Crystal, Symmetry, Case, Method, Result
orthorhombic PtHfO4, "Cmmm, no. 65", -, r²SCAN, net magnetic moment 0.0 μB per atom
Han purple (BaCuSi2O6), "I4/mmm, no. 139", -, HSE06, formation energy -2.6 eV per atom
monoclinic P4O6, "P21/m, no. 11", (100) facet, r2SCAN+rVV10, surface energy 0.1 J/m²
rhombohedral Li6SrMg4Si2Te2Se2, "R-3m, no. 166", -, DD-r2SCANH with spin-orbit coupling, excess of the least direct gap over the band gap by DD-r2SCANH 0.87 eV
La3InTh2N4, P63/mmc, (10-18) surface, r²SCAN, surface energy 1.0 J/m²
BaY2AcSbTe3, P4/mmm, (001) surface, r2SCAN+rVV10, surface energy 0.4 J/m²
wurtz-stannite AgCd2GaS4, -, -, r²SCAN, formation energy -0.7 eV per atom
hexagonal Hf3Ni3Pt9In, "P-6m2, no. 187", -, r²SCAN, density 17.46 g/cm³; energy above competing phases 55 meV/atom; cohesive energy 6.26 eV/atom; states at Fermi level 0.33 per eV per atom
monoclinic SiTeS, "P21/c, no. 14", -, r2SCAN+rVV10, volume 29 Å³ per atom
orthorhombic CsIr2B2, "Fddd, no. 70", (111) facet, r2SCAN+rVV10, surface energy 0.6 J/m²
orthorhombic BaCaYRu4Si4, "Cmmm, no. 65", -, r²SCAN, density 5.62 g/cm³; cohesive energy 5.53 eV/atom; states at Fermi level 0.516 per eV per atom
La17GdO24Cl6, P2/m, -, "HSE06, on the structure from r2SCAN", electronic permittivity 3.73